{"compound": "tetragonal CGe2Si5", "space_group": "I-42m", "method": "hybrid DFT (HSE06)", "formation energy per atom [eV/atom]": 0.13}
{"compound": "rhombohedral Mg2InN", "space_group": "R-3m", "method": "optB86b-vdW", "V/N [Å³/atom]": 17.0}
{"compound": "AcLaTl2Se2S2", "space_group": "P2/m", "system": "+0.75% shear strain between [010] and [100]", "method": "r2SCAN-L", "strain energy [meV/atom]": 0.104, "shear stress σs [GPa]": 0.184}
{"compound": "monoclinic La2Fe2Al2C", "space_group": "C2/m", "system": "+1.6% equibiaxial strain in (001)", "method": "HSE12s", "calculated E_gap [eV]": 0.00}
{"compound": "tetragonal Zr2TiPt", "space_group": "P4/mmm", "method": "r2SCAN+rVV10", "remark": "doubtful: it includes the strain energy of another functional's geometry", "formation energy per atom [eV/atom]": -0.56}
{"compound": "monoclinic ordered Mg0.5Cd0.25Zn0.25Se0.5S0.5", "space_group": "Cm", "method": "DFT (PBEsol)", "V/N [Å³/atom]": 23.9}
{"compound": "rhombohedral ordered Mg0.4Cd0.4Zn0.2Te", "space_group": "R3m", "method": "HLE17", "electron band mass [m_e]": 0.17}
{"compound": "monoclinic TaAl5", "space_group": "Cm", "method": "SevenNet-l3i5 (machine-learned potential)", "formation energy per atom [eV/atom]": -0.15}
{"compound": "hexagonal TaAuAl", "space_group": "P63/mmc", "method": "HSE12", "elastic tensor component C33 [GPa]": 302.9, "elastic tensor component C44 [GPa]": 84.34, "Poisson's ratio (Voigt–Reuss–Hill average)": 0.300, "longitudinal sound speed in the polycrystalline material [km/s]": 4.702, "polycrystalline shear wave velocity [km/s]": 2.513, "Debye temperature ΘD from the average sound velocity [K]": 328.2}
{"compound": "In5GaAs2Sb4", "space_group": "C2", "method": "AM05", "remark": "doubtful: it includes the strain energy of another functional's geometry", "formation energy per atom [eV/atom]": -0.13}
{"compound": "cubic LiCdIrH6", "space_group": "F-43m", "method": "hybrid DFT (HSE06)", "calculated E_gap [eV]": 4.41}
{"compound": "9R-barium ruthenate", "system": "uniaxial strain ∥ [11-20]: -1.2%", "method": "DFT (r2SCAN)", "unit cell dimension a [Å]": 5.754, "c lattice constant [Å]": 21.60, "volumetric mass density [g cm⁻³]": 6.970, "mean nearest-neighbor separation [Å]": 2.158, "distance from ruthenium to the closest atom in its first coordination shell [Å]": 1.968, "first-shell Ru bond distance (max.) [Å]": 2.005, "measured": "unstrained BaRuO3 (9R, R-3m): a = 5.75, c = 21.6 Å (ceramic)"}